Computed values

Task: estimate the HSE06 result for a pair made of a titanium substitutional on silicon and interstitial nitrogen in 4H-SiC (#186) (4H polytype, charge +2, spin 1/2, on the quasi-cubic site of Si, about Cs symmetry, nucleus: C with 4 Si at 1.83 to 1.89 Å, 2.69 Å from the atom with the most spin, mean of 2 alike).
Answer: principal ¹³C hyperfine value (smallest in size) 8.24 MHz, principal ¹³C hyperfine value (middle in size) 8.37 MHz, principal ¹³C hyperfine value (largest in size) 15.4 MHz and core-polarization part of the isotropic ¹³C hyperfine coupling -1.95 MHz